Computed values

| formula | case | theory | remark | result |
|---|---|---|---|---|
| dissociation of adsorbed Zn(C2H5)2 into adsorbed Zn(C2H5) and adsorbed C2H5 on Ir(111) bearing 3.1 acetylacetonate ligands per nm² | 1.61 nm² cell, acac: acetylacetonate | rev-vdW-DF2 | the layer has a lower arrangement that the search missed; the layer rearranges into a higher form than its reference, and a lower one may exist; the search may have missed a lower arrangement of the layer; getting through the layer probably has a higher barrier | transition-state Zn–C bond length for the bond being broken 2.30 Å; TS imaginary mode frequency with a frozen slab (absolute value) 87 cm-1; net Bader charge of the adsorbate at the transition state 0.13 e; ZPE correction to the forward barrier -0.01 eV |
| cubic GaP | sulfur substitutional on phosphorus complexed with the gallium vacancy, charge -1, spin 1/2, about Cs symmetry, nucleus: S with 3 Ga at 2.34 to 2.35 Å, part of the defect, 3.77 Å from the atom with the most spin | DFT-HSE06 | the isotropic part lacks core polarization | isotropic component of the sulfur-33 hyperfine interaction -1.27 MHz; anisotropic ³³S hyperfine parameter b (A∥ = a + 2b) 0.30 MHz |
| reaction Pt(CH3)2(CO)2(g) → Pt(s) + 1/3 C2H2(g) + 2 CO(g) + 4/3 CH4(g) | - | ωB97M-V with measured sublimation enthalpies | this method missed its lab check | 298 K reaction enthalpy -0.46 eV |
| c-Si | substitutional bismuth complexed with a vacancy, charge +1, spin 1, about Cs symmetry, nucleus: Si with 3 Si at 2.34 to 2.37 Å and 1 Bi at 2.77 Å, 4.52 Å from the atom with the most spin | DD-PBE0 on HSE06 geometries | the ground state is unsure; rough, as it's sensitive to the k-mesh; the isotropic part lacks core polarization | Fermi-contact hyperfine coupling a for silicon-29 -4.77 MHz; anisotropic ²⁹Si hyperfine constant b (A∥ = a + 2b) -2.01 MHz |
| bare Ti(0001) | ordered monolayer of the thiol C12H26S (R-SH → RS* + ½ H2, R = dodecyl), 3.85 molecules per nm², 2 per cell | rev-vdW-DF2 | this kind of calculation missed its lab check; r2SCAN+rVV10's magnetism here may be an artefact; such changes were mostly too negative; without spin, though the layer may be magnetic | coating-induced work function change -1.75 eV |
| (Li, Al)-codoped w-ZnO with Li on 25% and Al on 25% of cation sites | stress-free, one quasi-random Zn24Li12Al12O48 cell, lowest unconstrained path found for polarization reversal in 48 formula units | r2SCAN+rVV10 | - | transition-state cell volume normalised by the number of cation sites 22.09 Å3; c/a ratio at the saddle point 1.599; calculated VBM–CBM gap (at the transition state) 1.55 eV |
| cubic In2O3 (space group Ia-3) in which As replaces 3.12% of the In atoms (9.5×10²⁰ cm⁻³) | periodic array of neutral dopants, site beside 6 O, at the undoped r2SCAN lattice, site symmetry 1, no spin-orbit coupling | DFT-r2SCAN | not checked against measurements; another form is close in energy, and other methods may prefer it | doped-to-undoped conduction band velocity ratio at the filling level for one electron per dopant, corrected for supercell band folding 0.93; unfolded conduction-band spectral weight at the Fermi level expected for one electron per dopant 86 %; As-derived fraction of the conduction band (CB) at the nominal Fermi level for one electron per impurity 1.8 %; contribution of the replaced host atom to the conduction band before doping, at the Fermi level for one electron per dopant 1.7 % |
| defect complex of Ge_Ga and H near the interface of amorphous HfO2 on amorphous InGaZnO4 | 2.9 Å into the amorphous InGaZnO4 from interface 1 | DFT-HSE06 | one site in one model; a metastable level; the glass itself may hold the carrier; includes a wider rearrangement of the stack; this method missed its lab check | +1/0 trap level above the valence band edge of amorphous InGaZnO4 2.46 eV |